- low-density a-InGaZnO$_4$ model with ρ = 5.24 g·cm⁻³, In atom (bonded to 5 O; 2.79 Å from the defect) at interstitial H (charge -1; as H on metal; nearest metals In at 1.8 Å, In at 2.8 Å, Ga at 3.0 Å, Zn at 3.2 Å and In at 3.3 Å): HSE06 on r2SCAN geometries (remark: such values missed their lab check, which had only other elements; a learned potential made the glass; usually not the lowest form at this charge; includes a lasting rearrangement of the glass) ¹¹⁵In quadrupolar coupling constant C_Q 238 MHz